Computed values

amorphous InGaZnO<sub>4</sub> generated with a cooling rate of 3 K/ps, In atom (bonded to 6 O; to 7 O without the defect; 2.24 Å from the defect) at an O vacancy (charge +2; the missing O was bonded to 3 In and 1 Zn; nearest metals In at 2.2 Å, In at 2.3 Å, In at 2.6 Å, Zn at 2.7 Å and Ga at 3.1 Å) by r2SCAN meta-GGA (remark: not checked against measurements; a learned potential made the glass; without the cell's charged background, about 0.2 eV higher per unit of positive charge; with the core hole its sign may differ) → In 1s XPS binding energy shift (initial-state approximation) referenced to the mean of all In sites in the defect-free film 0.31 eV, defect-induced initial-state shift in the In 1s binding energy of the same atom 0.58 eV